First-principles data

When ordered Hg0.5Zn0.5Se (No. 186) is calculated with PET-OMat-S (machine-learned potential), the elastic constant C44 is 17.47 GPa, the Poisson's ratio (Hill average) is 0.322, the longitudinal speed of sound in a polycrystal is 3.338 km/s, the transverse speed of sound in a polycrystal is 1.710 km/s and the elastic Debye temperature is 189.9 K.